| formula | symmetry | method | atomic volume [Å^3/atom] |
|---|---|---|---|
| HfS2Br2 | C2/m | SCAN+rVV10 | 25.6 |
| Fe3Ni2Pt4 | Imm2 | PET-OMat-S (machine-learned potential) | 13.5 |